Computed values

According to PBEsol ΔSCF on r2SCAN+rVV10 geometries, a surface Hf atom (bonded to 4 F and 4 O; 2.2 Å below the adsorbate-free surface's top heavy atom) beside intact adsorbed XeF2 on HfO2(-111) (monoclinic, fluorinated, F coverage 18.3 nm⁻²) (adsorbed at an areal density of 0.76/nm²) (remark: its lab check passed, but had no case like this; the surface is metastable, as it has a lower form; a bond of the surface opens; less sure for a transition metal in a compound) has a ΔEB(Hf 4f7/2) relative to the substrate line of 0.93 eV.